Computed values

HSE run on H interstitial near the Si2N2O–Si(001) interface, 2.7 Å into the Si from interface 1, bonded to 1 N at charge +1, bonded to 1 Si at charge -1 (remark: one site in one model) finished: net spin moment (charge state -1) = 0.00 μB, length of the H atom's shortest bond, to Si (charge state -1) = 1.600 Å, intrinsic atomic orbital (IAO) charge of the H atom (charge state -1) = -0.21 e
r2SCAN+rVV10//rev-vdW-DF2 run on the reaction Ti(CH3)Cl3* + AlCl2* → Ti(CH3)Cl2* + AlCl3* on Al-terminated Al3Ti(110) (remark: this method puts whole depositions too far uphill; may include the slab's own magnetism) finished: reaction energy (each species adsorbed separately) = 0.06 eV
r2SCAN ΔSCF run on C-type Sc2O3, substitutional fluorine on the oxygen site neighboring an oxygen-site vacancy, charge +1, atom: F with 4 Sc at 2.18 to 2.30 Å and 5 O at 2.69 to 2.75 Å, part of the defect (remark: such values missed their lab check, which had only other elements) finished: core-level F 1s binding-energy shift (relative to F on O's site at charge +1) = -0.10 eV, initial-state part of the F 1s shift (relative to F on O's site at charge +1) = -0.04 eV, final-state (screening) part of the F 1s shift (relative to F on O's site at charge +1) = -0.06 eV
RPBE//r2SCAN+rVV10 run on CuCl(110) facet, reaction Cu* + NMe3(g) → Cu(NMe3)* at a top Cu atom (originally bonded to 3 Cl), 1.60 nm² cell (remark: not checked against measurements; the whole slab distorted, so it may not be the real surface) finished: reaction energy of the ligand's uptake = -0.04 eV
rev-vdW-DF2//r2SCAN+rVV10 run on hydrogen-terminated germanium (111) with one Ge-H bond per top-layer atom, etch step (*Ge)GeCl3 + H2O(g) → *GeH + GeCl3(OH)(g) (H2O breaking the last Ge-Ge back bond), 1.25 nm² cell (remark: r2SCAN+rVV10 missed its lab check on barriers) finished: activation barrier (from the adsorbed state) = 2.14 eV, transition-state energy (relative to the separated reactants) = 1.89 eV, reverse barrier (from the adsorbed products) = 1.38 eV, overall barrier (largest rise from any state to a later one, desorption included) = 2.14 eV
PBEsol on HSE06 geometries run on Si-I, substitutional gold neighboring interstitial chromium, charge +1, spin 1, about C3v symmetry, nucleus: Au with 4 Si at 2.36 to 2.49 Å and 1 Cr at 2.59 Å, part of the defect, 2.59 Å from the atom with the most spin (remark: transition-metal guests' couplings missed their lab check; may be spin-contaminated; rough, as it's sensitive to the k-mesh; the orbital term is left out, and may be large) finished: isotropic ¹⁹⁷Au hyperfine coupling a = -10.8 MHz, axial ¹⁹⁷Au hyperfine coupling b (A∥ = a + 2b) = -0.35 MHz
LDA on r2SCAN+rVV10 geometries run on 6-cation-layer unsupported (101) slab of anatase TiO2 (space group I41/amd), 2×1 cell, bare, doped with 1 Hf for Ti per 39 Å² cell, dopants in the outermost cation layer (remark: the same calculation in r2SCAN+rVV10 missed its lab check) finished: segregation energy from the film's middle (negative if favorable) = -0.082 eV per Hf
HSE06 ΔSCF on r2SCAN+rVV10 geometries run on low-cristobalite SiO2 (101) facet terminated by single silanols at 4.9/nm², C atom (in C3H8O3V; bonded to H, O and 2 C) of the adsorbed product of the step O-VO(OiPr)2* + H2O → O-VO(OH)(OiPr)* + iPrOH (earlier: VO(OiPr)3 binds at O-H and loses OiPr as iPrOH), coverage 0.61 per nm² (remark: its lab check passed, but had no case like this; the product may have lower forms) finished: core-level C 1s binding energy (from the vacuum level of the adsorbate-free surface, calibrated to one measured line) = 292.25 eV